{"compound": "Sb2O2BrI", "space_group": "P4mm", "method": "PBE+D3(BJ)", "lowest optical phonon at the zone centre (negative if imaginary) [cm⁻¹]": -26.97, "mean electronic relative permittivity": 8.266, "long-wavelength refractive index (mean over directions)": 2.875}
{"compound": "BiGaN2", "space_group": "#166", "method": "MACE-MPA-0 (machine-learned potential)", "volume [Å³ per atom]": 13.4}